KGaSn in P63/mmc
functional: r²SCAN
remark: without LO-TO splitting
maximum zone-center phonon frequency (no LO-TO splitting): 231 cm-1

inverse Heusler Fe2CoSi in F-43m, no. 216, (001) in-plane biaxial strain of +0.75%
functional: PET-OMat-S (machine-learned potential)
remark: without LO-TO splitting
maximum zone-center phonon frequency (no LO-TO splitting): 317 cm-1